RhRu7 (Fm-3m) was studied in PBEsol, where its volume equals 13.4 Å³ per atom.